Q: What does r²SCAN give for Au₅Sc₄Zn (space group P4/mmm)?
A: The unscreened Drude plasma frequency ħω_p is 4.71 eV, the minimum principal-axis bare plasma energy ħω_p,min is 3.56 eV, the lowest plasmon energy is 11.96 eV, the −Re(ε)/Im(ε) at a wavelength of 633 nm is 0.19, the opaque-surface solar absorptance α_sol is 40 % and the daylight transmittance of a 10 nm film is 35 %.

Q: What does r²SCAN give for InZn₃Zr₄ (space group P4/mmm)?
A: The unscreened Drude plasma frequency ħω_p is 2.81 eV, the minimum principal-axis bare plasma energy ħω_p,min is 1.66 eV, the lowest plasmon energy is 14.79 eV, the opaque-surface solar absorptance α_sol is 44 %, the daylight transmittance of a 10 nm film is 19 % and the hyperbolic window width is 0.00 eV.

Q: What does r²SCAN give for AgAu₉Mg₂ (space group P4/mmm)?
A: The unscreened Drude plasma frequency ħω_p is 7.65 eV, the minimum principal-axis bare plasma energy ħω_p,min is 7.49 eV, the −Re(ε)/Im(ε) at a wavelength of 633 nm is 2.8, the opaque-surface solar absorptance α_sol is 20 %, the daylight transmittance of a 10 nm film is 49 % and the hyperbolic window width is 0.00 eV.

Q: What does r²SCAN give for Cu₃Pd₅ (space group Fmmm)?
A: The unscreened Drude plasma frequency ħω_p is 4.99 eV, the minimum principal-axis bare plasma energy ħω_p,min is 4.17 eV, the −Re(ε)/Im(ε) at a wavelength of 633 nm is 0.66, the opaque-surface solar absorptance α_sol is 30 %, the daylight transmittance of a 10 nm film is 26 % and the hyperbolic window width is 0.00 eV.